First-principles data

Calculations on Cd5HgSbSe5 [R3] (close pair) with r2SCAN+D3(BJ)-ATM (remark: doubtful) yield a net spin magnetisation per cell of 0.125 Bohr magnetons and a highest spin magnetic moment among all atomic sites of 0.032 Bohr magnetons. With r²SCAN, we obtain for V substituting for Au in Au3Cu [Pm-3m] (1 in 24) (remark: doubtful) a net spin magnetisation per cell of 3.309 Bohr magnetons. With mBEEF, we obtain for N substituting for O (site 1 of 6) in CdHg2SeO6 [P-1] (1 in 24) a net spin magnetisation per cell of 0.999 Bohr magnetons and a highest spin magnetic moment among all atomic sites of 0.588 Bohr magnetons. With PBEsol, we obtain for a neutral native Mn interstitial in trigonal VMnInF6 [P312] (supercell of 27 atoms) a net spin magnetisation per cell of 28 Bohr magnetons and a highest spin magnetic moment among all atomic sites of 4.413 Bohr magnetons. With HSE06, we obtain for As substituting for Se (site 2 of 2) in Pb4SSe3 [P4/mmm] (1 in 12) (remark: doubtful) a net spin magnetisation per cell of 0.239 Bohr magnetons and a highest spin magnetic moment among all atomic sites of 0.049 Bohr magnetons. With r²SCAN, we obtain for a neutral native Ra interstitial in rhombohedral SrRaBr4 [R-3m] (supercell of 24 atoms) a net spin magnetisation per cell of 2 Bohr magnetons and a highest spin magnetic moment among all atomic sites of 0.291 Bohr magnetons. Calculations on the neutral F vacancy (next to 1 Al and 1 Mg) in weberite (AlMgNa2F7) (supercell of 44 atoms) with optB88-vdW yield a net spin magnetisation per cell of 1 Bohr magnetons. With r²SCAN, we obtain for Mg-site Cr in zinc-blende MgSe [F-43m] (with 3.7% chromium) a net spin magnetisation per cell of 4 Bohr magnetons and a highest spin magnetic moment among all atomic sites of 3.671 Bohr magnetons. Calculations on Rh-site Au in cubic Co3Rh [Pm-3m] (sublattice concentration 1/8) with HSE06 (remark: doubtful) yield a net spin magnetisation per cell of 55.58 Bohr magnetons. Calculations on Li-site Pd in tetragonal CrLi2F6 [P42/mnm] (sublattice concentration 1/8) with PBEsol yield a net spin magnetisation per cell of 11 Bohr magnetons and a highest spin magnetic moment among all atomic sites of 2.005 Bohr magnetons. With r²SCAN, we obtain for Pb-site Ag (8-fold site) in orthorhombic ZrPbO3 (sublattice concentration 1/8) a net spin magnetisation per cell of 1 Bohr magnetons and a highest spin magnetic moment among all atomic sites of 0.168 Bohr magnetons. Calculations on the neutral Mg vacancy in cubic ordered Mg0.25Zn0.75Se [P-43m] (supercell of 32 atoms) with r²SCAN (remark: doubtful: the moment doesn't fit the electron count, so bands are partly filled on this k-mesh) yield a net spin magnetisation per cell of 0.889 Bohr magnetons and a highest spin magnetic moment among all atomic sites of 0.112 Bohr magnetons.